At the DFT-HSE06 level, a (110) film of Co5Pt4 (about 11 Å thick ({100} on the underlying cubic axes), with Fe for the outermost Co) shows a calculated electronic band gap of 0.00 eV. According to HSEsol, Zr3Mn3Ge2Si(10-10) (P-62m) (5.7 Å thick) (remark: doubtful) has a work function φ of 3.49 eV. At the DFT-PBEsol level, a (0001) film of Fe2Co3 (about 10 Å thick ({111} on the underlying cubic axes), with Mn for the outermost Fe) (remark: doubtful) shows a calculated electronic band gap of 0.00 eV. According to DFT (LDA), Mg4CoIr3Sn4 (I-42m) has a DOS near E_F (about ±0.4 eV) of 0.472 states/eV per atom. At the DFT-PBEsol level, Na substituting for Sn in Sn6SiO8 (I-4m2) (1 in 12) (remark: doubtful: the moment doesn't fit the electron count, so bands are partly filled on this k-mesh) shows a net spin magnetisation per cell of 0.518 Bohr magnetons and a maximum site-projected spin moment of 0.043 Bohr magnetons. At the PET-OMat-S (machine-learned potential) level, ZrTiGe (I4/mmm) shows a compression modulus of 121 GPa. At the DFT-r2SCAN level, a neutral vacancy on the Bi sublattice (site 3 of 4) in SrLa2Bi9 (P4/mmm) (24 atoms per supercell) shows an average outward movement of the atoms coordinating the defect site of -0.102 Å and a largest displacement of a host atom of 0.296 Å. According to DFT-HSE06, Sc substituting for La in T′-La2CuO4 (I4/mmm) (1 in 10) has a DOS near E_F (about ±0.4 eV) of 0.093 states/eV per atom. At the DFT (LDA) level, a neutral vacancy on the Si sublattice in Ge4Si (I41/amd) (50 atoms per supercell) (remark: doubtful) shows a net spin magnetisation per cell of 0.000 Bohr magnetons. At the DFT-PBEsol level, MgAsTe2Br (C2/m) shows an electron effective mass of 0.22 m_0. At the DFT-HSE06 level, Se substituting for O (next to 4 Ta) in Mg3Ta6O11 (P-3m1) (1 in 22) shows a calculated widest DOS gap near the Fermi level E_F of 0.727 eV and a calculated HOMO-LUMO energy gap ΔE_HL of 0.727 eV. According to r²SCAN+rVV10, GeAs2Te4 (R-3m) (remark: doubtful: the gap is so narrow that the bands may be inverted) has an electron effective mass of 0.05 m_0.